Task: estimate the PBE+D3(BJ) result for CaCdBr4 (P2/m).
Answer: formation energy -1.67 eV/atom

Q: What does PET-OMAD-S (machine-learned potential) give for AlGa3N4 (P3m1) (uniaxial strain ∥ [11-20]: -2.25%) (remark: without LO-TO splitting)?
A: The highest zone-center phonon frequency is 754 cm-1.

Task: estimate the GW (G0W0 from PBE) result for W2SSe3 (P3m1).
Answer: computed band gap 1.16 eV

Q: What does r²SCAN+rVV10 give for Ag5Ti2F13 (C2/m) (+0.5% biaxial strain parallel to (001))?
A: The computed band gap is 2.07 eV.

Q: What does RPBE give for GeSi3O8 (C2) (+2% biaxial strain in the (001) plane)?
A: The mean electron effective mass is 1.01 m_e.

Q: What does r²SCAN give for RbNiGeO4 (Pna21)?
A: The largest spin moment on one atom is 1.970 μB.

Q: What does r²SCAN give for Ba3Ir2NiO9 (P63/mmc)?
A: The largest spin moment on one atom is 1.730 μB.

Task: estimate the PBE+D3 result for Mg3Zn2O5 (I4/mmm) (P = 20 GPa).
Answer: computed band gap 2.65 eV

Task: estimate the r²SCAN+rVV10 result for Ti2Ni2GeSi3 (Pm).
Answer: density of states within about 0.2 eV of the Fermi level 0.579 states/eV per atom

Q: What does r²SCAN give for PbTiO3 (Amm2) (remark: doubtful: it includes the strain energy of another functional's geometry)?
A: The formation energy is -2.52 eV/atom.
In experiments on PbTiO3 (macedonite, P4mm), the formation enthalpy is -1198.7 kJ/mol (298.15 K).

Task: estimate the LDA result for Hf6FeTeS (P-6) (remark: doubtful: it includes the strain energy of another functional's geometry).
Answer: formation energy -0.66 eV/atom

Q: What does r²SCAN+rVV10 give for Sc2Sb2SeTe5 (Cm)?
A: The computed band gap is 0.26 eV.